First-principles data

crystal; space group; case; theory; remark; result
ZrTiCu; Imma; -; OFR2; -; N(E) within ~0.2 eV of E_F 1.556 states/eV per atom
Pt7Ni; Fm-3m; -; DFT-r2SCAN; doubtful; N(E) within ~0.2 eV of E_F 1.377 states/eV per atom
AgCuSn; I4mm; -; LDA (VWN); -; N(E) within ~0.2 eV of E_F 0.281 states/eV per atom
Ir2ZnAl; Fm-3m; -; DFT (LDA); -; "N(E) within ~0.2 eV of E_F 0.251 states/eV per atom; average electron speed at the Fermi level 9.518 10⁵ m/s"
Cu3AlNi2; P3m1; -; PBEsol+SOC; -; "N(E) within ~0.2 eV of E_F 0.697 states/eV per atom; largest local magnetic moment (spin contribution) 0.261 μ_B; magnitude of the largest atomic orbital magnetic moment 0.034 μ_B"
TiZrTaSe6; P3m1; -; vdW-DF3-opt2; -; N(E) within ~0.2 eV of E_F 0.402 states/eV per atom
TiPtAg; I4mm; on the lattice of TiNiAg; DFT-HSE06; -; "N(E) within ~0.2 eV of E_F 0.285 states/eV per atom; average electron speed at the Fermi level 5.698 10⁵ m/s"
CaMnSn; P4/nmm; in the unit cell of CaRhSn; DFT-r2SCAN; -; "N(E) within ~0.2 eV of E_F 0.589 states/eV per atom; electron spin polarization in an energy window around E_F -41.00 %; largest local magnetic moment (spin contribution) 4.135 μ_B"